Calculated properties

Mo(OH)Cl<sub>4</sub>(a) → MoOCl<sub>4</sub>(a) + H(a) on the Si-terminated (112) face of the tetragonal polymorph of MoSi<sub>2</sub> | r2SCAN+rVV10//rev-vdW-DF2 (remark: the same calculation in rev-vdW-DF2 missed its lab check) | energy barrier for the surface reaction from the adsorbed initial state: 1.47 eV